| Crystal | Space group | Case | Theory | Remark | Result |
|---|---|---|---|---|---|
| hydrogen-covered 2×1 silicon (001) surface | - | band of the Si-H stretch of SiH bonded to Ge and two Si (one mode per cell) at the reacting site after the step H* + H* → H2(g) (with one atom from each of two neighbouring top atoms that aren't dimerised (SiH-H and GeH-H); each site atom also has an outer H), supercell cross-section 2.4 nm² | DFT (PBEsol) | the product may have lower forms | vibrational frequency in the harmonic approximation 2097 1/cm |
| otherwise H-covered Ge(001)-2×1, with its top layer of Si | - | loss peak (mostly the Si-H stretch of SiH2 bonded to two Ge) in the infrared difference spectrum (after less before, reacting groups only, field normal to the surface, 20 cm-1 line width) of the step Cl* + H* → HCl(g) (with both atoms from the first of two neighbouring top atoms that aren't dimerised (SiH-Cl and SiH-H); each site atom also has an outer H), supercell cross-section 2.6 nm² | r2SCAN+rVV10 | the product may have lower forms | vibrational frequency in the harmonic approximation 2224 1/cm |
| zinc-blende InP | F$\bar{4}$3m | H interstitial next to substitutional C on the P site, charge 0, C3v symmetry, local vibrational mode: the 2nd highest of 4, a bend or wag of H across its bond to C, 2-fold degenerate | r2SCAN meta-GGA | - | vibrational frequency in the harmonic approximation 684 1/cm; harmonic wavenumber for a supercell of 64 lattice sites with single-k-point sampling 680 1/cm; harmonic frequency with ¹³C substituted for ¹²C at the defect C atom 678 1/cm |
| InGaZnO4 | P2/m | Ga on Zn's site next to interstitial O, Ga and Zn ordered in rows, charge -1, C1 symmetry, local vibrational mode: the only one found about its light atoms | HSE06 at r2SCAN's lattice | its lab check passed, but had no case like this; further local modes may be missing | vibrational frequency in the harmonic approximation 923 1/cm |